Calculated properties

With r2SCAN+rVV10, we obtain for the ligand transfer F* + BBr3 → Br* + BFBr2, which hands Br to a top Hf atom (originally bonded to 6 F) on amorphous HfF₄ (1.39 nm² surface cell) (remark: this method missed its lab check on barriers; one site of one small amorphous model) an Ea from the initial state of the path of 0.04 eV, a ΔETS (relative to the separated reactants) of -0.39 eV and a reverse barrier height referenced to the adsorbed products of 0.38 eV.
With HSE06 on r2SCAN geometries, we obtain for BAs (F-43m) with Si on 3.12% of the B sites (1.1×10²¹ cm⁻³) (periodic array of neutral dopants, at the undoped r2SCAN lattice, no spin-orbit coupling) (remark: this method missed its lab check) an EF − E_VBM of 2.027 eV, a conduction-electron optical mass m_opt of 0.371 m_e and an ωp (unscreened) of 2.06 eV.